DFT results

We ran r2SCAN+rVV10 on CsRb2Au2Br (space group Cmcm) and found that its calculated band gap is 1.6 eV.
We ran DFT (PBE) on KFeAlH6 (space group F-43m) and found that its crystallographic density D_x is 2.18 g/cc, its E_hull (compound itself excluded from the hull) is 277 meV per atom, its cohesion energy is 2.40 eV atom⁻¹ and its DOS(E_F) is 0.51 per eV per atom.
When cubic InAuLa2 (space group Fm-3m) is calculated with DFT (PBE), the formation enthalpy is -0.6 eV atom⁻¹.
When rhombohedral CaBr2 (space group R-3m) is calculated with r2SCAN+rVV10, the crystallographic density D_x is 3.44 g/cc, the E_hull (compound itself excluded from the hull) is -857 meV per atom and the cohesion energy is 4.02 eV atom⁻¹. When CaBr2 (C35, Pnnm) is measured, the density is 3.354 g/cm³. When CaBr2 (Pnnm) is measured, the cohesive energy is 3.76 eV per atom (heats of formation).
When KAcF4 (space group P4/mmm) is calculated with GW (G0W0@r2SCAN), the calculated band gap is 10.5 eV.
We ran r2SCAN meta-GGA on ScTaFeSi2 (space group C2/m) and found that its maximum magnetic moment on an individual atom is 0.95 μ_B, its magnetization is 0.00 T, its absolute value of the spin polarization at E_F is 0.0 % and its energy change from FM to the most stable non-FM ordering is -8 meV per magnetic atom.
We ran r2SCAN meta-GGA on TiTaCo6 (space group Amm2) and found that its maximum magnetic moment on an individual atom is 1.56 μ_B, its magnetization is 0.00 T, its absolute value of the spin polarization at E_F is 0.0 % and its energy change from FM to the most stable non-FM ordering is -9.1 meV per magnetic atom.
When monoclinic Y2CaK2Se5 (space group P2/m) is calculated with r2SCAN+rVV10, the volume is 28 Å3/atom.
When MgMn3Te4 (space group P-4m2) is calculated with r2SCAN+rVV10, the magnetic moment is 0.0 μB/atom.
We ran r2SCAN+U on triclinic Fe9Li7O16 (space group P1) and found that its maximum magnetic moment on an individual atom is 3.73 μ_B, its magnetization is 0.10 T and its energy change from FM to the most stable non-FM ordering is -205 meV per magnetic atom.
We ran TASK on monoclinic LiAlC2N4 (space group C2/m) and found that its calculated energy difference ΔE_g between the smallest direct and fundamental band gaps in TASK is 0.41 eV.
We ran DFT (PBE) on cubic Ir5Lu (space group F-43m) and found that its calculated band gap is 0.0 eV.